* MnPt2Se6 [C2/m, No. 12], nanosheet, number of layers: 2: HLE16 largest spin moment on one atom 4.035 μB